r²SCAN+rVV10 on rescaled rev-vdW-DF2 geometries gives Mo_Ni in NiAl(100) (Al-terminated, site depth 1.4 Å) (remark: the same calculation in rev-vdW-DF2 missed its lab check on pure metals) an E_seg (vs. equivalent site 4.3 Å deep, negative when this site is preferred) of -0.84 eV.